Calculated properties

stannite Cu2ZnGeS4, rhenium atom occupying a zinc lattice site, 1 in 5 by MS0 => highest spin magnetic moment among all atomic sites 0.219 Bohr magnetons
K3TiNb2O9 (P-3m1), neutral potassium vacancy defect (site 2 of 2), 30-atom cell, from the pure elements by MS1 (remark: doubtful: it includes the strain energy of another functional's geometry) => formation energy E_f 4.5 eV